Compound, Space group, Case, Functional, Result
ZrPd2Ag, P4/mmm, "neutral Ag vacancy, 32-atom cell, from the pure elements", GGA-PBEsol, E_f 1.14 eV
CuB₂C₈N₈, -, two-dimensional crystal, r2SCAN+D4, maximum local spin moment 0.755 Bohr magnetons